Calculated properties

Compound	Symmetry	Case	Method	Result
Ba₃N₆Si₂Sr₂	C2/c	electron carriers	r²SCAN with spin–orbit coupling	Seebeck coefficient at 300 K (doping 1e+21 per cm³) -23 μV/K
Mg2InSbN4	Pmn21	holes	HSE06 with spin–orbit coupling	Seebeck coefficient at 300 K (doping 1e+18 per cm³) 555 μV/K; Seebeck coefficient at 300 K (doping 1e+19 per cm³) 360 μV/K; Seebeck coefficient at 300 K (doping 1e+20 per cm³) 191 μV/K; Seebeck coefficient at 300 K (doping 1e+21 per cm³) 102 μV/K